compound & space group & system & functional & remark & result \\
\hline
ordered Ga$_{0.8}$Al$_{0.2}$N & I$\bar{4}$m2, tetragonal & biaxially strained by +0.75% in the (100) plane & DFT-PBEsol & - & hole mass (harmonic mean over directions) 0.421 m_e; energy relative to the unstrained cell 1.540 meV/atom; mean in-plane stress, positive in tension 2.970 GPa \\
ordered W$_{0.25}$Mo$_{0.75}$Te$_{2}$ & P$\bar{6}$m2, hexagonal & +3% [1$\bar{1}$00] uniaxial strain & rev-vdW-DF2 & doubtful & mean electron effective mass 0.60 electron masses \\
K2NiF4-type Sr$_{2}$ZrO$_{4}$ & - & - & DFT-r2SCAN & - & volume 15.5 Å³ per atom \\
Cs$_{2}$LiGaI$_{6}$ & P4/mmm, tetragonal & - & SevenNet-l3i5 (machine-learned potential) & - & elastic constant C44 4.90 GPa \\